MACE-MPA-0 (machine-learned potential) run on Cr2Co3Ir3 in No. 69 (remark: doubtful: the cell and its end members may not have kept one structure) finished: mixing energy relative to CrIr3 and CrCo3 in the Pm-3m structure = 11.66 meV per atom